Simulation summary

Q: What does r²SCAN give for LaOs4B4 in P42/n?
A: The lanthanum 5d density of states at the Fermi energy per eV per lanthanum atom is 0.28, the lanthanum 4f density of states at the Fermi energy per eV per lanthanum atom is 0.18, the osmium 5d density of states at the Fermi energy per eV per osmium atom is 1.13 and the boron 2p density of states at the Fermi energy per eV per boron atom is 0.18.

Q: What does r²SCAN give for MgRuGa in I4mm?
A: The ruthenium 4d density of states at the Fermi energy per eV per ruthenium atom is 0.61, the gallium 4s density of states at the Fermi energy per eV per gallium atom is 0.073 and the gallium 4p density of states at the Fermi energy per eV per gallium atom is 0.35.